Computed values

Q: What does DFT-PBE give for Nb$_{2}$S$_{5}$ (P2/m, no. 10) (at 4 GPa) (remark: doubtful: it includes the strain energy of another functional's geometry)?
A: The enthalpy difference with respect to the I4/mmm structure is -328.7 meV per atom.

Q: What does rev-vdW-DF2 give for O$_{2}$Sr (Cmmm, no. 65) (at 4 GPa)?
A: The enthalpy difference with respect to the I4/mmm structure is 121.1 meV per atom.